CsAlAsH (P3m1), biaxially strained by +1.6% in the (0001) plane by GW (G0W0 from PBE) -> calculated smallest valence-to-conduction band gap at the same k-point 2.506 eV
ScCuP2Se6 (P-31c) by rev-vdW-DF2 -> calculated smallest valence-to-conduction band gap at the same k-point 0.861 eV
ZnTl2CdF6 (P4/mmm), pressure: 3 GPa by HSE06 hybrid DFT -> calculated smallest valence-to-conduction band gap at the same k-point 5.209 eV
InGa7Te3Se5 (P3m1), biaxially strained by -3% in the (0001) plane by evGW0@r2SCAN -> calculated smallest valence-to-conduction band gap at the same k-point 1.380 eV